According to hybrid DFT (HSE06), a Si atom (bonded to 4 O at 1.60 to 1.65 Å; 3.4 Å from the defect's centre; 2.3 Å into the amorphous SiO2 from the interface) at interstitial H (charge +1; 2.1 Å into the amorphous SiO2 from the interface) in a stack of all-amorphous HfO<sub>2</sub>-on-SiO<sub>2</sub> stack (remark: one small model of the interface) has a ground-state IAO charge of Si of 1.80 e. According to PBEsol on HSE06 geometries, the vacancy–oxygen complex (V<sub>Si</sub>–O<sub>i</sub>) in β-silicon nitride (charge -3, spin 1/2, about Cs symmetry, nucleus: Si with 4 N at 1.62 to 1.79 Å, 4.82 Å from the atom with the most spin) (remark: the isotropic part lacks core polarization) has a ²⁹Si isotropic hyperfine coupling constant of -4.14 MHz and a ²⁹Si anisotropic hyperfine parameter b (with A∥ = a + 2b) of -0.61 MHz. At the DFT (r2SCAN) level, Na migration by the vacancy mechanism in Mo (Im-3m) (on Mo's site, paired with a vacancy of Mo) (remark: not checked against measurements) shows a migration barrier in all three dimensions of 1.39 eV, a peak energy of the highest impurity–vacancy exchange step, measured from the most strongly bound impurity–vacancy pair of 0.31 eV and a solute–vacancy binding energy (positive = attractive) of 0.34 eV. At the optB88-vdW//r2SCAN+rVV10 level, the reaction [S]* + Ta(NMe2)5 → NMe2* + [S]Ta(NMe2)4* (Ta(NMe2)5 = pentakis(dimethylamido)tantalum) at a full inhibitor layer of butanethiol (bound by BuSH → C4H9* + S* + ½ H2; 2.7 per nm²), less one molecule per cell, on bare W(110) slab (1.48 nm² cell) (remark: not checked against measurements; from a constrained structure, not a true saddle) shows a TS energy relative to separated reactants of -0.44 eV and an E<sub>a</sub> from the adsorbed state of 1.01 eV.